According to MACE-MPA-0 (machine-learned potential), Ti4Cu3Hg (I4/mmm) has a mean atomic volume of 15.6 A^3/atom.
According to PBEsol on HSE06 bands + spin-orbit coupling, ordered AlP$_{0.5}$As$_{0.5}$ (P3m1) (+3% [0001] uniaxial strain) has a one-third of the trace of the electron mobility tensor at 300 K of 335.2 cm²/Vs, an electron mobility parallel to the applied stress at 300 K of 480.4 cm²/Vs, an electron mobility μ$_{e}$ at 300 K averaged over directions normal to the stress axis of 262.6 cm²/Vs, a one-third of the trace of the hole mobility tensor at 300 K of 264.8 cm²/Vs, a hole mobility along the stress direction at 300 K of 79.20 cm²/Vs and an average hole mobility perpendicular to the stress at 300 K of 357.6 cm²/Vs.
At the r²SCAN level, V$_{4}$ZnC$_{2}$Sb (P-6m2) shows a density of states within about 0.2 eV of the Fermi energy of 0.783 states/eV per atom.
At the HSE level, TlCu$_{3}$Se$_{2}$ (C2/m) shows a formation enthalpy of -0.32 eV atom⁻¹.
At the optB88-vdW level, Ca$_{3}$IrC$_{4}$ (C2/m) (remark: doubtful: it includes the strain energy of another functional's geometry) shows a formation enthalpy of -0.34 eV atom⁻¹.
According to DD-r2SCANH, Zr2N2O (I4/mmm) has a calculated E$_{gap}$ of 3.34 eV.
At the r²SCAN level, Ti$_{4}$CAs$_{2}$N (P-3m1) shows an electrical resistivity at 300 K of 38.6 μΩ-cm.
At the rVV10 level, Tl$_{3}$TeCl (C2/m) shows a formation enthalpy of -0.55 eV atom⁻¹.